{"compound": "amorphous InGaZnO4 of low density (5.24 g/cm³)", "system": "In atom (with a share of the trapped electrons; neighbours O at 2.13, 2.15 and 2.17 Å; nearest metal Zn at 2.71 Å; 2.02 Å from the defect) at an O vacancy holding one H (charge -1; as H on metal; the missing O was bonded to 2 In, 1 Ga and 1 Zn; nearest metals Zn at 1.8 Å, Ga at 1.9 Å, In at 2.0 Å, In at 2.6 Å and In at 3.8 Å)", "method": "HSE06 on r2SCAN geometries", "remark": "such values missed their lab check, which had only other elements; a learned potential made the glass; it may ionize in a larger cell; metals trap two of the electrons, and in HSE06 such forms are almost never as stable as charge +1", "C_Q(¹¹⁵In) [MHz]": -193, "ηQ": 0.78}